Calculated properties

Crystal & Case & Functional & Remark & Binding energy (positive if bound) relative to 2 separate atoms of interstitial H 3.8 Å into the amorphous HfO2 (Fermi level at the VBM of amorphous HfO2) [eV] \\
\hline
V_O + 2 H near the a-HfO2/a-SiO2 interface & 2.7 Å into the amorphous HfO2 from interface 1 & DFT-HSE06 & one site in one model; includes a wider rearrangement of the stack; a lower structure may be missing; the passivant doesn't stay bonded at the defect; not checked against measurements & -1.60 \\